## LiCuO<sub>2</sub> in C2/m, temperature: 300
r²SCAN+U results
lattice thermal conductivity along the c axis at 300 K (BTE, r2SCAN+U): 6.32 W/(m K)

## Pd<sub>4</sub>SbAs<sub>3</sub> in P-6m2, (10-13) slab
PBEsol results
γ<sub>surf</sub>: 0.74 J/m2

## Th4GeTeSe2 in P4/mmm
r²SCAN+rVV10 results
formation energy per atom: -1.39 eV/atom

## Y<sub>3</sub>Ga<sub>8</sub>C<sub>6</sub> in P6/mmm
rev-vdW-DF2 results
calculated band gap: 0.00 eV